Computed values

We ran rev-vdW-DF2//r2SCAN+rVV10 on the reaction O(surface) + 2 HF(g) → 2 F(surface) + H2O(g) on initially clean a-HfO2 after O → 2 F exchange at 0.8 O sites per nm² (surface area of 1.20 nm² per cell) (remark: not checked against measurements; one patch of a glass that a learned potential made) and found that its mean reaction energy between zero coverage and this coverage is -2.78 eV.

When randomly placed Nb atoms on Si sites in NbSi2 in P6222 (5.8 per 100 lattice sites, or 9% of the Si sites, atoms at rest, averaged over directions) is calculated with r2SCAN + Kubo-Greenwood on PBEsol geometries (remark: not checked against measurements), the electrical resistivity in the T → 0 limit is 185 uOhm cm and the residual electrical resistivity normalized by defect concentration is 32 μΩ cm per % of sites.

When N on Si's site next to Sn on Si's site in diamond cubic Si in Fd-3m (charge -1, Cs but nearly C3v symmetry, local vibrational mode: the 2nd highest of 2) is calculated with PBEsol at r2SCAN's lattice, the harmonic wavenumber for a supercell of 64 lattice sites with single-k-point sampling is 620 1/cm.

When the process ZrF2Cl(g) + e⁻ → ZrF2(g) + Cl⁺(g) + 2e⁻ is calculated with r2SCAN-D4//ωB97X-D3(BJ) (remark: not checked against measurements; a ground state's spin is unsure), the thermodynamic threshold (T = 0 K) is 18.41 eV.